r2SCAN run on BN, recoiling N atom, hexagonal BN structure, bonded to 3 B, 192-atom cell at 0 K, at r2SCAN+rVV10's lattice, kicked about 3° off [0001], 88° from pointing at a bonded neighbour, on a line that passes 0.2 Å from the B atom 3.2 Å ahead, one trajectory after a recoil of 32.6 eV (remark: not checked against measurements) finished: highest potential energy of any trajectory frame, referenced to the ideal crystal = 23.85 eV